Computed values

C40 TaSi2 in P6422, +1.5% uniaxial strain along [1-100] by r²SCAN => a-axis lattice constant 4.834 Å, c lattice constant 6.542 Å, crystallographic density D_x 9.001 g/cm³, ⟨d_NN⟩ 2.567 Å, min. Ta–1NN distance 2.601 Å, first-shell Ta bond distance (max.) 2.878 Å; vs measured: unstrained TaSi2 (CrSi2 type, P6222): a = 4.782, c = 6.565 Å; unstrained TaSi2 (P6222): density 9.14 g/cm³ (given as specific gravity)
CsK4 in C2/m, monoclinic, keeping the CsRb4 lattice by LDA (remark: doubtful) => density of states at the Fermi level 0.786 states/eV per atom
Ag3NbSe4 in Imm2 by PBE => average DOS within approximately ±0.4 eV of the Fermi level 0.310 states/eV per atom
Ba2FeNbO6 in P4/mmm, tetragonal, biaxially strained by -1.6% in the (110) plane by PBEsol => average DOS within approximately ±0.2 eV of the Fermi level 0.266 states/eV per atom, degree of spin polarisation around E_F -36.55 %, maximum site-projected spin moment 3.175 μ_B, E_strained − E_unstrained 5.932 meV per atom, mean in-plane normal stress in the tension-positive convention -4.326 GPa
Ga6PAs5 in P3m1, trigonal by PET-OMat-S (machine-learned potential) => formation energy per atom -0.34 eV atom⁻¹
Sb5Sn in R32, rhombohedral, keeping the Au5Sn lattice by PBEsol => average DOS within approximately ±0.2 eV of the Fermi level 0.466 states/eV per atom
SnSi3 in P-4m2, +1.8% shear strain between [100] and [001] by optB88-vdW => calculated lowest direct bandgap 0.711 eV
Fe2Co3Pd3 in Pmmm by MACE-MPA-0 (machine-learned potential) (remark: without LO-TO splitting) => highest phonon wavenumber at q = 0 (without LO–TO splitting) 215 cm⁻¹